Calculated properties

| Formula | Case | Functional | Result |
|---|---|---|---|
| gaseous TiCl(NH2) | name: amidochlorotitanium | ωB97M-V//ωB97X-D3(BJ) | Ti 3d character of the vertically ionized orbital 54 %; Ti 4s character of the vertically ionized orbital 38 %; RMS radius of the vertically ionized orbital 1.5 Å |
| gaseous TiCp2Cl | name: chlorobis(cyclopentadienyl)titanium | ωB97M-V//ωB97X-D3(BJ) | Ti 3d character of the vertically ionized orbital 87 %; C 2p character of the vertically ionized orbital 5 %; RMS radius of the vertically ionized orbital 1.2 Å |